DFT results

Al3PAsSb in C2221 by PBEsol (remark: without LO-TO splitting) => ω_max(Γ) 414 cm^-1
Sc3Pt2Al in #71 by PBEsol (remark: without LO-TO splitting) => ω_max(Γ) 362 cm^-1
Ca2VO4 in #55 by PBEsol (remark: without LO-TO splitting) => ω_max(Γ) 689 cm^-1
Zr2Ti4MoN7 in #12 by PET-MAD-S 1.6 (machine-learned potential) (remark: without LO-TO splitting) => ω_max(Γ) 589 cm^-1
TaNb3Ti2C6 in #12 by MACE-MPA-0 (machine-learned potential) (remark: without LO-TO splitting) => ω_max(Γ) 700 cm^-1
CoNi3 in #44 by r²SCAN (remark: without LO-TO splitting) => ω_max(Γ) 299 cm^-1
FePd2Zn in #123 by PBEsol (remark: without LO-TO splitting) => ω_max(Γ) 249 cm^-1
MgAg3ZnGa in #11 by PET-OMat-S (machine-learned potential) (remark: without LO-TO splitting) => ω_max(Γ) 225 cm^-1